First-principles data

At the GFN1-xTB (tight binding) level, zinc-blende BeTe (uniaxial strain ε = -0.75% along [001]) shows a strain energy of 0.395 meV/atom and an axial stress under uniaxial loading (tensile positive) of -0.795 GPa.
At the PET-MAD-S 1.6 (machine-learned potential) level, NbVO5 [Pmn21] (biaxial ε_∥ = +1.6%, (001) plane) shows a strain energy of 2.858 meV/atom and a half-trace of the in-plane stress tensor (compression negative) of 2.104 GPa.
According to DFT-PBEsol, TaPtAl [F-43m] (uniaxial strain ε = -2.4% along [110]) has a strain energy of 7.509 meV/atom and an axial stress under uniaxial loading (tensile positive) of -5.312 GPa.
According to DFT-r2SCAN, MgZnO2 [P-4m2] (+1% biaxial strain in the (001) plane) has a strain energy of 0.611 meV/atom and a half-trace of the in-plane stress tensor (compression negative) of 0.927 GPa.
According to EAM (force field), ZrPd3Au2 [Cmmm] (+1% biaxial strain in the (001) plane) has a strain energy of 0.438 meV/atom and a half-trace of the in-plane stress tensor (compression negative) of 0.390 GPa.
According to SOGGA, Al3P2Sb [I-4m2] (biaxial ε_∥ = +1%, (001) plane) has a strain energy of 1.418 meV/atom and a half-trace of the in-plane stress tensor (compression negative) of 1.006 GPa.
According to DFT-r2SCAN, Cd2Zn4SeS5 [P1] (uniaxial strain ε = +3% along [001]) has a strain energy of 4.691 meV/atom and an axial stress under uniaxial loading (tensile positive) of 2.336 GPa.
According to BEEF-vdW, ordered Si0.5Ge0.5 [P-3m1] (biaxial ε_∥ = -0.75%, (0001) plane) has a strain energy of 1.587 meV/atom and a half-trace of the in-plane stress tensor (compression negative) of -1.474 GPa.
According to PET-OMat-S (machine-learned potential), ordered In0.5Ga0.5As0.75Sb0.25 [P3m1] (biaxial ε_∥ = -0.5%, (0001) plane) has a strain energy of 0.416 meV/atom and a half-trace of the in-plane stress tensor (compression negative) of -0.471 GPa.
According to DFT-r2SCAN, ordered Ga0.5Al0.5As0.75Sb0.25 [Cmm2] (uniaxial strain ε = +1% along [010]) has a strain energy of 0.807 meV/atom and an axial stress under uniaxial loading (tensile positive) of 1.056 GPa.
At the DFT (LDA) level, AlN [F-43m] (+2.4% shear strain between [001] and [110]) shows a strain energy of 3.483 meV/atom and a shear stress of 4.572 GPa.
At the DFT (LDA) level, AlBAs2 [R3m] (biaxial ε_∥ = +1%, (0001) plane) shows a strain energy of 2.113 meV/atom and a half-trace of the in-plane stress tensor (compression negative) of 1.904 GPa.
According to HSE06+D3(BJ), ZrNb2ReS8 [P3m1] (-0.8% biaxial strain in the (0001) plane) (remark: doubtful) has a strain energy of 1.905 meV/atom and a half-trace of the in-plane stress tensor (compression negative) of -2.097 GPa.
According to DFT-PBEsol, Ba3Sb2O8 [R-3m] (biaxial ε_∥ = -2.4%, (0001) plane) has a strain energy of 6.547 meV/atom and a half-trace of the in-plane stress tensor (compression negative) of -2.653 GPa.
At the GFN1-xTB (tight binding) level, β-Cu2HgI4 (uniaxial strain ε = -3% along [001]) shows a strain energy of 1.973 meV/atom and an axial stress under uniaxial loading (tensile positive) of -0.615 GPa.
According to MACE-MPA-0 (machine-learned potential), Mg2Zn3Te5 [I-4m2] (+1.5% uniaxial strain along [110], other dimensions held) has a strain energy of 1.165 meV/atom and an axial stress under uniaxial loading (tensile positive) of 0.778 GPa.